First-principles data

wurtzite GaN, Fᵢ–Mn_Ga, charge +2, spin 1/2, about Cs symmetry, nucleus: Ga with 4 N at 1.93 to 2.04 Å, 3.24 Å from the atom with the most spin, mean of 2 alike | DFT-HSE06 (remark: may be spin-contaminated; the isotropic part lacks core polarization) | ⁶⁹Ga A-tensor eigenvalue of least magnitude 43.9 MHz | middle principal value of A(⁶⁹Ga) by magnitude 44.2 MHz | ⁶⁹Ga principal hyperfine coupling constant (largest in magnitude) 48.5 MHz
a-ZrO₂, reaction Zr-O + CH3OH → Zr-OCH3 + H-O of one molecule with one Zr-O bond, at a 2.18 Å bond chosen for low product energy, attacked Zr: 6 O, leaving O: 4 Zr at 100°, 103° and 106° to the bond | r2SCAN+rVV10 (remark: not checked against measurements; a learned potential made the glass; other bonds change too; the search is unsure in glasses with a metal) | ΔE(free molecule + empty glass → pre-reaction complex) 0.26 eV
In-Ga-Zn oxide (amorphous, 1:4:1 metal atomic ratio), O atom (bonded to 2 Ga and 1 Zn at 1.82 to 2.00 Å) (the higher in coupling of 2 such), quenched structure 4, no defects | HSE06 on r2SCAN geometries (remark: such values missed their lab check; a learned potential made the glass; the sign means little, as η is near 1) | ¹⁷O NMR quadrupolar coupling parameter C_Q 5.22 MHz
In-Ga-Zn oxide (amorphous, 1:2:1 metal atomic ratio), O atom (neighbours Ga at 1.75 Å (which has 3 O), Zn at 1.98 Å (4 O), In at 2.25 Å (6 O); 3.41 Å from the defect) at an O vacancy (charge +2; the missing O was bonded to 2 In and 1 Ga; nearest metals Ga at 2.4 Å, In at 2.4 Å, In at 2.4 Å, Zn at 3.0 Å and In at 3.6 Å) | DFT-r2SCAN (remark: such values missed their lab check; a learned potential made the glass) | ¹⁷O NMR quadrupolar coupling parameter C_Q -5.16 MHz | asymmetry parameter η of the electric field gradient tensor 0.83
Y-doped GaAs (F-43m, 6.9×10²⁰ cm⁻³, 3.12% of Ga sites substituted), neutral dopants arranged periodically, fixed undoped r2SCAN cell, without spin-orbit interaction | DFT-r2SCAN (remark: the same calculation in HSE06 missed its lab check) | calculated doped-minus-undoped band gap difference using the host-like band edges 0.084 eV
bare (0001)-oriented cobalt surface, Cl atom (bonded to Ti, and to Co of the surface; one of 2 alike) of intact adsorbed TiCl4, at a coverage of 1.19/nm² | r2SCAN ΔSCF on r2SCAN+rVV10 geometries (remark: not checked against measurements) | Cl 2p3/2 BE shift (after adding the work function of the surface without adsorbates, reference: Cl attached to Ti in TiCl₄ vapor) -2.65 eV | Cl 2p3/2 BE shift, initial-state part (adsorbate-free surface WF added, reference: Cl bonded to Ti in gas-phase TiCl₄) -0.25 eV | Cl 2p3/2 BE shift due to final-state effects, referenced to Cl bound to Ti in TiCl₄ vapor (WF of the adsorbate-free surface added to the BE) -2.40 eV
tetragonal SnO₂ (space group P4₂/mnm), rutile-type, pulled along [001] with all other stress components at zero | DFT-r2SCAN (remark: past the first instability in r2SCAN) | lowest vibrational frequency of a small supercell strained 22.5% in tension (rigid translations removed, imaginary shown as negative) -1.88 THz
alpha-quartz GeO₂, Hᵢ–Y_Ge, charge 0, C1 symmetry, local vibrational mode: the highest of 4, mainly a stretch of O-H | DFT-r2SCAN (remark: the neighbours' giving way would lower it by roughly 3%) | ν_anh(0→1) of the uncoupled mode 3206 1/cm | first overtone ν02 (anharmonic) 6153 1/cm | ν_anh(0→1) with D replacing H 2384 1/cm | frequency ratio r = ω_H/ωD including anharmonicity 1.345 | relative anharmonic correction to the harmonic frequency -6.8 %
tetragonal TiAl₃ (space group I4/mmm), D0₂₂, uniaxial tension along [110], other stresses relaxed | DFT-r2SCAN (remark: run without spin, though a magnetic state lies lower at the highest stress) | [001] lateral strain at a longitudinal tensile strain of 1% -0.2 % | [001] lateral strain at a longitudinal tensile strain of 2.5% -0.5 % | [001] lateral strain at a longitudinal tensile strain of 5% -1.1 % | [001] lateral strain at a longitudinal tensile strain of 7.5% -1.6 % | [001] lateral strain at a longitudinal tensile strain of 10% -2.2 % | [001] lateral strain at a longitudinal tensile strain of 12.5% -3.0 %
bare Rh(111), ordered monolayer of the carboxylic acid C13H23F3O2 (R-COOH → RCOO* + ½ H2, R = 12,12,12-trifluorododecyl), 4.6 molecules per nm², 2 per cell | r2SCAN+rVV10 on rev-vdW-DF2 geometries (remark: not checked against measurements) | reaction energy per molecule relative to the uncoated surface and gas-phase molecules (negative = favorable) -2.01 eV | substrate work function before coating 5.25 eV
wurtzite AlN (space group P63mc), Ni on Al's site, charge -1, spin 1, about Cs symmetry, nucleus: Ni with 4 N at 2.01 to 2.03 Å, part of the defect and with the most spin | DFT-HSE06 (remark: transition-metal guests' couplings missed their lab check; the orbital term is left out, and may be large) | dipolar hyperfine parameter T for ⁶¹Ni (A∥ = A_iso + 2T) 11.9 MHz
clean, distorted cubic TaN(100) surface, O atom (bonded to C and Si, and to Ta of the surface; O-C 1.44 Å, O-Si 1.70 Å, O-surface Ta 2.23 Å) of intact adsorbed Si(OEt)4, at a coverage of 0.65/nm² | r2SCAN ΔSCF on r2SCAN+rVV10 geometries (remark: its lab check passed, but had no case like this; the thin slab distorts; the surface is metastable, as it has a lower form; the slab is probably too thin, so it may be 0.4 eV off; the hole is probably overscreened in this small cell) | O 1s binding energy (referenced to the Fermi level, calibrated to one measured line) 533.98 eV
indium zinc oxide (amorphous, 1 In per 1 Zn), Zn atom (bonded to 4 O; 3.77 Å from the defect) at an O vacancy (charge 0; the missing O was bonded to 3 In; nearest metals In at 2.0 Å, In at 2.3 Å, In at 2.6 Å, Zn at 3.2 Å and Zn at 3.3 Å) | HSE06 on r2SCAN geometries (remark: such values missed their lab check; a learned potential made the glass; it may ionize in a larger cell) | QCC C_Q for Zn-67 20.8 MHz
In-Ga-Zn oxide (amorphous, 3:1:1 metal atomic ratio), O atom (bonded to 2 In and 2 Zn; to 2 In, 1 Ga and 2 Zn without the defect; 2.84 Å from the defect) at an O vacancy holding one H (charge +1; as H on metal; the missing O was bonded to 2 In and 2 Zn; nearest metals Zn at 1.7 Å, Zn at 1.8 Å, In at 2.5 Å, In at 2.7 Å and Zn at 3.6 Å) | DFT-r2SCAN (remark: not checked against measurements; a learned potential made the glass; without the cell's charged background, about 0.2 eV higher per unit of positive charge; with the core hole its sign may differ) | initial-state chemical shift of the O 1s binding energy from its mean in the defect-free film -0.09 eV | initial-state ΔBE(O 1s) vs. the same atom without the defect 0.10 eV
zinc-blende Si₀.₅Ge₀.₅, Hᵢ–C_Si, an ordered alloy, charge 0, C3v symmetry, local vibrational mode: the highest of 4, mainly a stretch of C-H | DFT-r2SCAN | KE(defect H)/KE(mode) 0.92 | KE(defect C)/KE(mode) 0.08 | displacement angle θ relative to ⟨111⟩ (defect H) 0 degrees
first intermediate in the aqueous cleavage of the Si-O bond of Si(OH)3-OH by water (helped by H2PO4⁻), 3 further explicit waters, etchant at 1 mol/L, associative path; at this point: adduct | B3LYP-D4/C-PCM | silicon–oxygen separation along the bond to the leaving group 1.682 angstrom
cation–anion codoped Pca2₁ Hf₀.₅Zr₀.₅O₂ (Al on 6.25% of cation sites, F on 3.12% of anion sites), mechanically free, single Hf₁₅Zr₁₅Al₂O₆₂F₂ SQS, monodomain, long axis as 1, polarization as 3, sign of P taken from the fluorite reference | DFT-PBEsol (remark: not checked against measurements) | piezoelectric tensor element e33 -1.43 C m⁻² | piezoelectric tensor element e31 -2.02 C m⁻² | piezoelectric tensor element e32 -1.67 C m⁻² | piezoelectric tensor element e15 -0.38 C m⁻² | piezoelectric tensor element e24 0.64 C m⁻²
protonolysis reaction Ta(CH₃O)₅(g) + HCl(g) → Ta(CH₃O)₄Cl(g) + CH₃OH(g) | transition-state theory with Eckart tunneling on ωB97M-V//ωB97X-D3(BJ) (remark: this method missed its lab check on rates; overstated, as the saddle lies below the reactants) | log₁₀ of the second-order rate constant (cm³ molecule⁻¹ s⁻¹) in the infinite-pressure limit at 100 °C -10.5 | log₁₀ of the second-order rate constant (cm³ molecule⁻¹ s⁻¹) in the infinite-pressure limit at 200 °C -11.1 | log₁₀ of the second-order rate constant (cm³ molecule⁻¹ s⁻¹) in the infinite-pressure limit at 300 °C -11.6 | log₁₀ of the second-order rate constant (cm³ molecule⁻¹ s⁻¹) in the infinite-pressure limit at 400 °C -11.9
CH₃CH₂OH(ads) → CH₂CH₂OH(ads) + H(ads) on Mo(110) at a Cl precoverage of 8.9 nm⁻², supercell area of 1.12 nm² | optB88-vdW//rev-vdW-DF2 (remark: the same calculation in rev-vdW-DF2 missed its lab check on clean surfaces' barriers; the layer rearranges into a higher form than its reference, and a lower one may exist) | activation energy (Ea) relative to the adsorbed reactant state 1.90 eV | reverse activation barrier from the separately adsorbed products 0.78 eV | ETS relative to the gas-phase reactant 1.55 eV
P-4m2 GaAlAs₂ with 6.8×10²⁰ S atoms/cm³ occupying 3.12% of the As positions, ordered alloy, periodically repeated neutral dopants, lattice constants fixed at the undoped r2SCAN values, no SOC | LAK on r2SCAN geometries (remark: the same calculation in HSE06 missed its lab check; the sampled k-points may miss some valleys) | shift of the absorption edge to higher energy in the dopant-free host with the same number of extra electrons in jellium 0.248 eV | m*_opt (undoped host + jellium, same electron concentration) 0.354 mₑ | bare free-carrier plasmon energy of the impurity-free host with the same number of added electrons in jellium 1.63 eV
HfZrO4 (space group P-1), Sr on Hf's site, an ordered alloy | DD-RSH-CAM (remark: this charge state isn't settled) | Sr–O nearest-neighbour bond length for charge +2 2.30 angstrom | off-center displacement of Sr (charge state +2) 0.75 angstrom
SiH₂Cl* on Si-terminated C54-TiSi₂(111) with 1.7 preadsorbed C₆H₆* per nm², supercell area of 1.82 nm² | rev-vdW-DF2 (remark: this method missed its lab check on clean surfaces) | E_f [SiH₄(g)/HCl(g)/H₂(g) reference] -1.54 eV
indium gallium oxide (amorphous, 2 In per 1 Ga), O atom (bonded to 1 In and 2 Ga; to 2 In and 2 Ga without the defect; 2.14 Å from the defect) at an O vacancy (charge +2; the missing O was bonded to 2 In and 2 Ga; nearest metals Ga at 2.3 Å, Ga at 2.3 Å, In at 2.4 Å, In at 2.4 Å and In at 3.6 Å) | HSE06 on r2SCAN geometries (remark: such values missed their lab check; a learned potential made the glass; the sign means little, as η is near 1) | ¹⁷O NMR quadrupolar coupling parameter C_Q 4.37 MHz
Pd2Si (space group P-62m), Fe2P-type structure, in tension along [2-1-10], other stresses relaxed | DFT-r2SCAN | [0001] lateral strain at a longitudinal tensile strain of 13.8% -6.2 % | [0001] lateral strain at a longitudinal tensile strain of 14.3% -6.6 % | [0001] lateral strain at a longitudinal tensile strain of 15% -7.3 % | [0001] lateral strain at a longitudinal tensile strain of 17.5% -9.7 %